{"formula": "orthorhombic ordered Sc0.2Ga0.8N", "sg": "No. 31", "xc": "DFT-r2SCAN", "density [g/cm³]": 5.70, "energy above competing phases [meV/atom]": 62, "cohesive energy [eV/atom]": 4.83}
{"formula": "monoclinic protactinium tungsten silicide Pa2W3Si4", "sg": "No. 14", "xc": "DFT-r2SCAN", "density [g/cm³]": 12.30, "energy above competing phases [meV/atom]": -48, "cohesive energy [eV/atom]": 6.54, "states at Fermi level [per eV per atom]": 0.76}
{"formula": "orthorhombic Cr3CAs", "sg": "No. 63", "case": "double counting: fixed, bands: pbesol, kelvin: 600", "xc": "PBEsol+DMFT at 600 K with a fixed double counting", "magnetic ions' share of the states at the poorer edge of the gap by DMFT, taken as 0 if there is no gap or a wide band sets it [%]": 0.00}
{"formula": "trigonal zinc nickel telluride Zn3NiTe5", "sg": "No. 143", "xc": "r2SCAN+rVV10", "density [g/cm³]": 6.18, "energy above competing phases [meV/atom]": 39, "cohesive energy [eV/atom]": 2.90, "states at Fermi level [per eV per atom]": 0.19}
{"formula": "triclinic sodium tungsten oxide Na2W4O13", "sg": "No. 2", "xc": "HSEsol", "calculated least direct gap [eV]": 4.55, "density [g/cm³]": 6.50, "energy above competing phases [meV/atom]": 77}
{"formula": "hexagonal silver aluminum phosphide Ag3AlP2", "sg": "No. 194", "xc": "r2SCAN+rVV10", "net moment [μB/atom]": 0.00}
{"formula": "tetragonal ordered W4.75Mo0.25Si", "sg": "No. 99", "xc": "DFT-r2SCAN", "energy of formation [eV/atom]": -0.09}
{"formula": "tetragonal La2GeS", "sg": "No. 123", "xc": "r2SCAN+rVV10", "energy of formation [eV/atom]": -1.75}
{"formula": "cubic Ca-Y-Fe-Sn compound Ca3YFe4Sn12", "sg": "No. 223", "case": "double counting: fixed, bands: pbesol, kelvin: 600", "xc": "PBEsol+DMFT at 600 K with a fixed double counting", "magnetic ions' share of the states at the poorer edge of the gap by DMFT, taken as 0 if there is no gap or a wide band sets it [%]": 0.00}
{"formula": "SrMnAsF", "sg": "P4/nmm", "xc": "r2SCAN+U", "net moment [μB/atom]": 0.00}
{"formula": "monoclinic barium arsenide Ba2As", "sg": "No. 14", "xc": "r2SCAN+rVV10", "energy of formation [eV/atom]": -1.12}
{"formula": "monoclinic nickel scandium aluminum sulfide NiScAlS4", "sg": "No. 13", "xc": "r2SCAN+rVV10", "largest atomic moment [μB]": 1.35, "magnetisation [T]": 0.00, "lead of parallel spins over the best other order [meV per magnetic atom]": -24}
{"formula": "monoclinic Pd-Sn-Bi compound Pd2SnBi2", "sg": "No. 12", "xc": "r2SCAN+rVV10", "volume [Å³/atom]": 22.6}
{"formula": "cubic lithium zinc germanide Li2ZnGe", "sg": "No. 216", "xc": "DFT-r2SCAN", "density [g/cm³]": 4.45, "cohesive energy [eV/atom]": 2.49, "measured": "Li2ZnGe (low-temperature β, Li2ZnSi type, P-3m1): density 3.77 g/cm³ (X-ray density, X-ray diffraction)"}
{"formula": "tetragonal yttrium manganese nickel silicide YMnNiSi2", "sg": "No. 129", "xc": "DFT-r2SCAN", "gain of a spin spiral over the lowest collinear order [meV per magnetic atom]": 0.0, "twist of the spin spiral [° per nm]": 0, "angle from collinear of the spiral's nearest spins that turn [°]": 0.00}
{"formula": "(1 0 0) tetragonal thallium silver molybdenum sulfide TlAgMoS4 surface", "sg": "No. 82", "xc": "r2SCAN+rVV10", "surface energy [J/m2]": 0.19}
{"formula": "rhombohedral Y-Fe-Ru compound Y2Fe3Ru", "sg": "No. 166", "xc": "DFT-PBEsol", "bulk modulus [GPa]": 134}
{"formula": "tetragonal strontium niobium oxide Sr2Nb5O9", "sg": "No. 123", "xc": "DFT-r2SCAN", "net moment [μB/atom]": 0.00}
{"formula": "orthorhombic barium nickel arsenide Ba2NiAs2", "sg": "No. 64", "xc": "DFT-r2SCAN", "volume [Å³/atom]": 29.8}
{"formula": "orthorhombic Ba2TiSiP4", "sg": "No. 22", "xc": "DFT-r2SCAN", "calculated least direct gap [eV]": 0.13}
{"formula": "Sr3NiO5", "sg": "C2/m", "xc": "r2SCAN+U", "volume [Å³/atom]": 13.8}
{"formula": "Ga2AlB3", "sg": "P-1", "xc": "DFT-r2SCAN", "energy of formation [eV/atom]": 0.06}
{"formula": "orthorhombic copper ruthenium oxide Cu3RuO4", "sg": "No. 65", "xc": "DFT-r2SCAN", "net moment [μB/atom]": 0.00}
{"formula": "γ′-Ni3Al", "sg": "No. 221", "xc": "DFT-r2SCAN", "energy of formation [eV/atom]": -0.42, "measured": "formation enthalpy -37.6 kcal/mol (Cu3Au type)"}